Calculated properties

Calculations on the formation of [Ag(C$_3$H$_2$O$_4$)(H$_2$O)]⁻ from [Ag(C$_3$H$_3$O$_4$)(H$_2$O)$_3$] in aqueous solution with release of 2 H$_2$O and one H⁺ (ligand, in any protonation state: malonate) with ωB97M-V/SMD//B3LYP-D4 with 12 explicit outer waters (remark: this method missed its lab check; the method's mean absolute error on like measurements is 1.6 log units) yield a −log₁₀ K$_a$ (T = 25 °C) of 3.1 and a standard Gibbs energy of reaction (Δ$_r$G°) at 25 °C of 17.8 kJ mol⁻¹. Calculations on HF$_2$⁻-mediated Si–Ge bond scission in the SiGe model cluster Si(GeH$_3$)(OH)$_2$-GeH$_3$ in water (associative attack at 1 molar etchant, with 2 more water molecules included explicitly) with ωB97M-V/SMD//B3LYP-D4 (remark: this method missed its lab check; the change with temperature is unreliable; ωB97M-V's barriers for Ge and SiGe are far above those from measured etch rates) yield a largest free energy barrier at 80 °C measured from the reactants or any preceding minimum of 56.7 kJ mol⁻¹ and a per-bond log10 TST rate (rate in s⁻¹) for 1 M etchant at T = 80 °C of 4.5. With rev-vdW-DF2//r2SCAN+rVV10, we obtain for the etch step CHF3(g) → CHF2 (on 1 La and 1 O) + F (on 3 La), with the surface's La-O formed (CHF3 breaking its C-F bond) on bare hexagonal La2O3(0001) (1.20 nm² cell) (remark: not checked against measurements) an initial-state adsorption energy E$_{ad}$ (negative for binding) of -0.30 eV and an energy of the product state with respect to the non-interacting reactants of -1.79 eV. Calculations on an O atom (bonded to 3 Ga; 2.49 Å from the defect) at interstitial H (charge -1; as a hydroxyl; nearest metals Ga at 2.3 Å, Ga at 2.6 Å, In at 2.7 Å, Ga at 2.8 Å and Ga at 3.1 Å) in amorphous indium gallium oxide with an atomic In:Ga ratio of 1:5 with DFT-r2SCAN (remark: not checked against measurements; a learned potential made the glass; metals trap two of the electrons, and in HSE06 such forms are almost never as stable as charge +1; without the cell's charged background, about 0.2 eV higher per unit of positive charge; with the core hole its sign may differ) yield an initial-state chemical shift of the O 1s binding energy from its mean in the defect-free film of -0.31 eV and an initial-state chemical shift of the O 1s XPS binding energy from the same atom's defect-free value of 0.01 eV. With DFT-r2SCAN, we obtain for an O atom (neighbours Zn at 1.93 Å (which has 3 O), Zn at 1.96 Å (4 O), Zn at 1.97 Å (4 O), Zn at 2.13 Å (5 O); 2.8 Å from the defect) at an O vacancy holding two H (charge 0; as two H on metals; the missing O was bonded to 1 In, 1 Ga and 2 Zn; nearest metals Ga at 1.8 Å, Zn at 2.1 Å, In at 2.4 Å, Zn at 2.6 Å and Ga at 3.3 Å) in amorphous In-Ga-Zn oxide (In:Ga:Zn = 1:1:4) (remark: such values missed their lab check; a learned potential made the glass) a C_Q (e²qQ/h) of ¹⁷O of 2.87 MHz and an asymmetry parameter η of the electric field gradient tensor of 0.44. Calculations on the tetragonal polymorph of ZrO$_2$ (P42/nmc) with 3.12% of its cation sites taken by Sr and 6.25% by Nb (cell and ions relaxed to zero stress, single Zr$_{29}$Nb$_2$SrO$_{64}$ SQS cell) with DFT-HSE06 (remark: the same calculation in r2SCAN+rVV10 missed its lab check; the tetragonal cell is distorted, and is tetragonal only on average) yield an average low-frequency dielectric constant at constant strain of 41.2, a lowest eigenvalue of the clamped static dielectric tensor of 20.4, an intermediate principal clamped static permittivity ε^S of 48.9 and a maximum principal value of the clamped static dielectric tensor (constant strain) of 54.3. With LAK on r2SCAN geometries, we obtain for heavily Cd-doped GaAlAs$_2$ (P-4m2) with 6.25% substitution on the Ga sublattice (6.8×10²⁰ cm⁻³) (ordered alloy supercell, periodic charge-neutral doping, pristine r2SCAN lattice constants, SOC not included) (remark: the same calculation in HSE06 missed its lab check) a computed Δ(E$_C$ − E$_V$) of the pristine host with the same density p of jellium-compensated holes of 0.009 eV, an absorption-edge upshift ΔE (undoped host + jellium, same hole concentration p) of 0.226 eV, a m*$_{opt}$ (undoped host + jellium, same hole concentration) of 0.500 m0 and an unscreened plasma energy of the pristine host with as many holes and a uniform compensating background charge of 1.37 eV. With ωB97X-D3(BJ), we obtain for the transition state of the gas-phase protolysis Ru(CH2CHCH2)2(cod) + HI → Ru(CH2CHCH2)(cod)I + CH3CHCH2 (singlet path, step 2 of 2; cod: 1,5-cyclooctadiene) a magnitude of the imaginary wavenumber of 117 cm^-1 and a sum of Hirshfeld charges on the atoms of the first reactant of 0.59 e. Calculations on Ge(100)-(2×1) with one OH and one H on each dimer, all OH on the same side of the dimer row, after replacing 3.1 OH per nm² by Cl (1.28 nm² surface cell) with r2SCAN+rVV10 (remark: from a provisional projection) yield a mean ICOHP for Cl-Ge pairs where the added Cl binds to 1 Ge of -6.21 eV and a mean Cl-Ge bond order (ICOBI) for added Cl bonded to 1 Ge of 0.87. Calculations on anatase TiO$_2$ co-doped with 1 Bi and 1 Ta on Ti sites per 16 formula units (most stable of the configurations tested, unstressed) with DFT (LDA) (remark: the same calculation in r2SCAN+rVV10 missed its lab check; the rutile cell can't hold a distortion that may lower it; these methods wrongly put other TiO2 phases below rutile) yield an energy relative to rutile of -7.7 meV per formula unit. Calculations on an O atom (bonded to 4 In at 2.12 to 2.30 Å) in amorphous indium zinc oxide with an atomic In:Zn ratio of 5:1 (undefected host, quenched structure no. 7) with HSE06 on r2SCAN geometries (remark: such values missed their lab check; a learned potential made the glass) yield a C_Q (e²qQ/h) of ¹⁷O of -2.41 MHz. Calculations on Cu on Zn's site in MgZn7Se8 (space group F-43m) (an ordered alloy, on the 4b site with 4 Se neighbours at a mean 2.47 Å) with DFT-HSE06 (remark: a further charge may be stable; this method missed its lab check) yield a maximum stable charge state, q$_{max}$ of 0.00 e and a lower limit of the stable charge states of -1 e. With r2SCAN+rVV10, we obtain for the band of the umbrella of CH3 bonded to Ru (one mode per cell) at the reacting site after the step Pt(MeCp)Me3 → Pt(MeCp)Me2* + Me* on Ru(0001), with a quarter layer of O in hcp hollows (2×2) (1.0 nm² cell) (remark: not checked against measurements; the product may have lower forms) an IR band intensity per simulation cell (electric field along the surface normal) of 0.5 km/mol. Calculations on an O atom (bonded to 3 Ga; 2.68 Å from the defect) at interstitial H (charge -1; as H on metal; nearest metals In at 1.8 Å, Ga at 1.9 Å, Ga at 2.3 Å, In at 2.6 Å and Ga at 3.7 Å) in amorphous InGaZnO_x (In/Ga/Zn molar ratio 3/2/1) with DFT-r2SCAN (remark: not checked against measurements; a learned potential made the glass; usually not the lowest form at this charge; includes a lasting rearrangement of the glass; without the cell's charged background, about 0.2 eV higher per unit of positive charge; with the core hole its sign may differ) yield an initial-state chemical shift of the O 1s binding energy from its mean in the defect-free film of 0.30 eV and an initial-state chemical shift of the O 1s XPS binding energy from the same atom's defect-free value of -0.12 eV. With r2SCAN on HSE06 geometries, we obtain for a F dopant on an O site complexed with a N dopant on an O site in α-alumina (space group R-3c) (charge +1, spin 1/2, about C1 symmetry, nucleus: O with 4 Al at 1.85 to 2.03 Å, 2.72 Å from the atom with the most spin) (remark: in a test radical the isotropic part was over 25% off the all-electron value) a ¹⁷O isotropic hyperfine coupling constant of -15.3 MHz and an electron–nuclear dipolar coupling constant T for ¹⁷O (A∥ = A$_{iso}$ + 2T) of -7.47 MHz. Calculations on an O atom (bonded to 2 Hf at 1.94 to 1.99 Å with an angle of 107°; 2.5 Å from the defect's centre; 1.1 Å into the amorphous HfO2 from the interface) at an O vacancy (charge 0; 3.2 Å into the amorphous HfO2 from the interface) in a stack of a-HfO$_2$-coated WS$_2$ monolayer with r2SCAN ΔSCF on HSE06+D3(BJ) geometries (remark: atoms' shifts narrowly missed their lab check; one small model of the interface) yield an O 1s CLS vs. mean BE inside defect-free a-HfO$_2$ of -0.99 eV. With HSE06 (partly with r2SCAN force constants) + T-matrix and Boltzmann transport, we obtain for a Cr dopant on a C site in 3C-silicon carbide (Q = +2 e, N$_{unpaired}$ = 2, Cr shifted off the lattice site (quasi-interstitial with adjacent vacancy), free-carrier scattering omitted, N$_{defect}$ = 1 x 10^20 cm^-3) (remark: the same calculation in r2SCAN missed its lab check on dopants that give free carriers; the defect's scattering is probably a little low; leaves out scattering by the defect's spin or reorientation; may not be converged in the phonon mesh; from a small supercell, whose images affect the defect strongly; the force constants are rough) a κ$_{lat}$ at 300 K with boundary scattering (L = 20 nm) of 25.1 W/m-K, a κ$_{lat}$ at 300 K with boundary scattering (L = 100 nm) of 45.6 W/m-K and a κ$_{lat}$ at 300 K with boundary scattering (L = 1000 nm) of 67.1 W/m-K. Calculations on the reaction Si-O + HBr → Si-Br + H-O of one molecule with one Si-O bond in fluorinated silica glass (SiOF) at 7 at.% F (simulated as Si$_{36}$F$_8$O$_{68}$) (for one representative 1.62 Å Si–O bond, attacked Si coordinated by 4 O, leaving O by 2 Si, Si–O–Si angle 150°) with r2SCAN on r2SCAN+rVV10 geometries (remark: not checked against measurements; the glass is a bond-switching model) yield a reactant complex energy with respect to the isolated molecule and the empty glass of 0.19 eV. With ωB97M-V//r2SCAN+rVV10 with a CCSD(T) cluster correction, we obtain for the reaction SiH3CH3(g) + H* → SiH2CH3* + H2(g) (exchange with a surface group; the two bonds swap partners) at a surface Si atom on H-covered Si(111) (1.15 nm² cell) (remark: not checked against measurements) a pre-reaction adsorption energy, negative when bound of -0.22 eV, a net reaction energy including product desorption, from separated reactants to separated products of -0.21 eV, a reaction energy from separated reactants to adsorbed products, before desorption of -0.25 eV and an E$_{des}$ of the gaseous product of 0.04 eV. Calculations on the reaction chd* → cyclo[CH2CHCHCHCHCH]* + H* on Si/Ti-terminated C54-TiSi2(131) (axes a < b < c) (chd: 1,3-cyclohexadiene) with rev-vdW-DF2 yield a transition-state C–H bond length for the bond being broken of 1.88 Å, a ν‡ (magnitude of the imaginary frequency, fixed slab) of 114 cm^-1, a q$_{Bader}$(ads) at the TS of -1.31 e and a zero-point energy correction to the forward activation energy of -0.13 eV. Calculations on an O vacancy with added S near the interface of monoclinic HfO2(001) on amorphous SiO2 (0.2 Å into the monoclinic HfO2 from interface 1) with DFT-HSE06 (remark: one site in one model; the defect moves or rebonds away from this site) yield a net spin polarization N↑ − N↓ in charge state +2 of 0.00 Bohr magnetons, a nearest-neighbour distance of the S atom (S–O), q = +2 of 1.750 Å and an IAO partial charge on S (charge state +2) of 0.05 e. Calculations on a missing O atom complexed with a missing O atom in monoclinic hafnium oxide (space group P2$_1$/c) (O sites with 4 Hf ligands, mean bond length 2.20 Å, and 4 Hf ligands, mean bond length 2.20 Å, net spin moment 0 μB when the charge is -2 and 1 μB when it is -3) with HISS (remark: the spin is unsure) yield a configuration-coordinate difference ΔQ between the q = -2 and q = -3 equilibrium geometries of 1.73 amu^½ Å and a largest single-atom relaxation between charge states -2 and -3 of 0.06 Å. Calculations on HF$_2$⁻-mediated Si–Ge bond scission in the SiGe model cluster SiH$_2$(GeH$_3$)-GeH$_3$ in water (associative attack at 1 molar etchant, with 2 more water molecules included explicitly) with ωB97M-V/C-PCM//B3LYP-D4 (remark: this method missed its lab check) yield a G$_{rel}$ of the reactant complex (RC) at 25 °C, with the infinitely separated reactants set to zero of 35.8 kJ mol⁻¹, a free energy of the Si–F bond-forming transition state TS1 relative to the isolated reactants at 25 °C of 57.3 kJ mol⁻¹, a ΔG of the first intermediate (adduct) vs. separated reactants at 25 °C of 50.1 kJ mol⁻¹, a second-intermediate free energy referenced to the free reactants (bond broken, entering group bonded to the centre, 25 °C) of 71.7 kJ mol⁻¹, a free-energy change from the separated reactants to the third transition state at 25 °C (formation of the Si-F bond and transfer of 2 H) of 83.6 kJ mol⁻¹ and a Gibbs free energy of the product complex relative to the separated reactants at 25 °C of -51.2 kJ mol⁻¹. With DD-PBE0 on HSE06 geometries, we obtain for an interstitial H atom complexed with an interstitial H atom in ZrSiO$_4$ (zirconium silicate) (space group I4$_1$/amd) (charge +1, spin 1/2, about C1 symmetry, nucleus: O with 1 Si at 1.61 Å and 2 Zr at 2.16 to 2.21 Å, 2.16 Å from the atom with the most spin) (remark: this charge is never the stable one; the sign means little, as η is near 1) a nuclear quadrupole coupling constant of ¹⁷O of -2.78 MHz.